{"compound": "Mo3Ta5", "space_group": "Im-3m, No. 229", "method": "EAM (force field)", "lowest optical phonon at the zone centre (negative if imaginary) [cm⁻¹]": 84.59}
{"compound": "Ga2AgLiTe4", "space_group": "I-4, No. 82", "method": "PET-OMAD-S (machine-learned potential)", "energy of formation [eV per atom]": -0.40}